Calculated properties

With DFT (r2SCAN), we obtain for ScZrAuZn (#25) a highest spin moment in any atom-centred sphere of 0.45 μ_B. Calculations on TiVRu (#156) with DFT (r2SCAN) yield a first-neighbor distance r(Ti–V) of 2.61 Å, a first-neighbor distance r(V–Ru) of 2.62 Å and a first-neighbor distance r(Ti–Ru) of 2.63 Å. With DFT (r2SCAN), we obtain for TaNbCo₂Sn₂ (#6) an energy above hull (E_hull) of 0.0 meV atom⁻¹, a crystal binding energy relative to isolated atoms of 5.33 eV per atom, a density of 10.05 g/cm³ and a spin-orbit-corrected formation energy per atom of -0.274 eV per atom. With DFT (r2SCAN), we obtain for Au₆GaGe (#2) an enthalpy of formation of 0.0 eV per atom. Calculations on K₂NpSnBr₈ (#10) with r2SCAN+U yield an average Bader charge of K of 0.86 e, an average Bader charge of Np of 2.18 e, an average Bader charge of Sn of 1.24 e and an average Bader charge of Br of -0.64 e. With DFT (r2SCAN), we obtain for Sr₂MgSi₂O₇ (#14) an electron effective mass along an axis tilted 12 degrees from [101] of 0.44 m_0, an electron effective mass along b of 0.45 m_0 and an electron effective mass along an axis tilted 7 degrees from [101̄] of 0.48 m_0. Calculations on Na₂InF₅ (#63) with DFT (r2SCAN) yield a c-axis hole effective mass of 1.3 m_0. Calculations on Y₃N₂S (#164) with DFT (r2SCAN) yield a N_4d(EF) of Y in states/(eV·Y atom) of 0.31, a N_2p(EF) of N in states/(eV·N atom) of 0.033 and a N_3p(EF) of S in states/(eV·S atom) of 0.038.